DFT results

Crystal & Symmetry & Case & Theory & Remark & Result & observed \\
\hline
Rb2SiH5F & I4mm & - & PET-MAD-S 1.6+D3(BJ) (machine-learned potential) & - & bulk modulus 20 GPa & - \\
Mg2Si3O8 & C2/m & (110) surface, 9.4 Å film & HSE06 & - & electron affinity 2.38 eV & - \\
MnGa2SbO8 & Cmmm & Vac_O^0 center (next to 1 Ga, 1 Mn and 1 Sb), 24-atom supercell & HSE03 & - & net spin moment of the cell 6 μB; largest spin moment on one atom 2.738 μB & - \\
Ru11Rh3 & P3m1 & Cu_Rh center (site 2 of 3), doped with 11.1% copper & r2SCAN+SOC & doubtful: the differences between the cells may be largely numerical noise or rounding & density of states within about 0.4 eV of the Fermi level 0.921 states/eV per atom & - \\
lanthanum vanadate (LaVO4) & I41/a & (001) surface, thickness t = 5.9 Å & r2SCAN & - & ionization potential 7.08 eV & - \\
Ti3Pd5 & Ibam & C_i^0 center, 32-atom simulation cell, Pd-rich chemical potentials & PET-MAD-S 1.6 (machine-learned potential) & - & formation energy 0.43 eV & - \\
CsCaHF2 & P4/mmm & Ba substituting for Cs, 1 in 8 & AM05 & - & calculated widest gap near the Fermi level 4.012 eV; calculated gap between filled and empty levels 0.000 eV & - \\
Sc5ZrIn4 & P4/mmm & (101) surface, thickness t = 9.7 Å & LDA & - & density of states within about 0.2 eV of the Fermi level 1.157 states/eV per atom & - \\
neptunium triiodide (NpI3) & Cmcm & 2D form, 1-layer slab & rVV10+SOC & - & ionization potential 4.89 eV & - \\
TiIrAl2 & - & film with its surfaces parallel to the (100) planes, ≈8 Å thick, Al → Pt substitution at the outermost Al sites & HSE06 & - & density of states within about 0.2 eV of the Fermi level 0.324 states/eV per atom & - \\
Mn2GeBr6 & C2/m & 2D form, 2 monolayers & HSE06 & doubtful: the result may have an error that comes from the set-up or the analysis & mean electron effective mass 0.57 electron masses & - \\
CuIn3P2S2 & P-4m2 & Bi_S center, 1 in every 8 substituted & PBEsol & - & substitution energy 2.01 eV & - \\
Ta2CoNi5Al4 & I4/mmm & - & N12 & - & volume 12.3 Å³ per atom & - \\
YIrZn & P31m & Gd substituting for Y, 1 in 9 & HSE06 & doubtful: it includes the strain energy of another functional's geometry & substitution energy 0.25 eV & - \\
Co4Pt3 & I4/mmm & - & r2SCAN+rVV10 & - & calculated band gap 0.00 eV & - \\
Ti3SiC & Cmcm & Mo_Ti center (14-fold site), 1 in every 18 substituted & LDA & - & density of states within about 0.4 eV of the Fermi level 0.593 states/eV per atom & - \\
LaGaAl3 & I4mm & (100) surface, thickness t = 8.5 Å & r2SCAN & - & mean distance to the nearest neighbour 2.734 Å; distance between the film's outermost nuclei 6.737 Å; shortest distance between two atoms 2.532 Å & - \\
cadmium metastannate (CdSnO3) & Pnma & Tl_Cd center, 1 in every 8 substituted & HSE06 & - & substitution energy 2.25 eV & - \\
Mg14MnBi & P-6m2 & Mn_Mg^0 center (next to 12 Mg), 32-atom supercell & HSE06 & - & density of states within about 0.4 eV of the Fermi level 0.391 states/eV per atom; spin polarisation near the Fermi level -9.92 %; net spin moment of the cell 12.25 μB; largest spin moment on one atom 4.616 μB & - \\
Al2SnO5 & Cmcm & Vac_Sn^0 center, 48-atom supercell & PBEsol & doubtful: two programs disagree under PBEsol & net spin moment of the cell 4 μB; largest spin moment on one atom 0.783 μB & - \\
cubic BaNbO3 & - & Ti_Nb center, doped with 25% titanium & optB86b-vdW & - & density of states within about 0.4 eV of the Fermi level 0.260 states/eV per atom & - \\
thallium gallium diselenide (TlGaSe2) & I4/mcm & (100) surface, thickness t = 4.0 Å & GLLB-SC & - & calculated band gap 2.05 eV & bulk TlGaSe2 (monoclinic, C2/c): band gap 1.95 eV (indirect) \\
CuTi4InSe8 & I-4m2 & neutral Se vacancy (next to 1 In and 3 Ti), 28-atom cell, from the pure elements & BEEF-vdW & doubtful: it includes the strain energy of another functional's geometry & formation energy 1.55 eV & - \\
imiterite (Ag2HgS2) & P21/c & (010) surface, thickness t = 11.8 Å & r2SCAN+SOC & doubtful: it includes the strain energy of another functional's geometry & surface energy 0.50 J/m² & - \\
Ba2Zn4In3Sn & C222 & Ga_Zn center (site 2 of 3), 1 in every 12 substituted & r2SCAN & - & substitution energy -0.32 eV & - \\
Mg3LaY2Ag3 & Amm2 & - & PET-OMat-S (machine-learned potential) & - & transverse speed of sound in a polycrystal 1.346 km/s; elastic Debye temperature 156.2 K & - \\
Cu3Sn & P63/mmc & Be_Sn center, 1 in every 6 substituted & PET-OMat-S (machine-learned potential) & - & substitution energy 0.40 eV & - \\
Pt3Te2 & R32 & (10-11) surface, thickness t = 14.1 Å & r2SCAN & - & mean distance to the nearest neighbour 2.638 Å; distance between the film's outermost nuclei 12.17 Å; shortest distance between two atoms 2.618 Å & - \\
Cd6SnO8 & Fm-3m & neutral H interstitial, 30-atom cell, from the pure elements & PET-MAD-S 1.6 (machine-learned potential) & - & formation energy -0.39 eV & - \\
PtNi3CuAl3 & P4mm & Ag substituting for Pt, 1 in 4 & OFR2 & doubtful: it includes the strain energy of another functional's geometry & substitution energy 1.26 eV & - \\
Ni5O8 & C2/m & - & PET-OMat-S (machine-learned potential) & not the ground state & lowest optical phonon at the zone centre (negative if imaginary) 181.2 cm⁻¹ & - \\
Sc7As2Te2 & Imm2 & Vac_Sc^0 center (5-fold site), 33-atom supercell & r2SCAN & doubtful: the average over energy may be far from the value at the Fermi level itself, and can even change the other way & density of states within about 0.4 eV of the Fermi level 0.869 states/eV per atom & - \\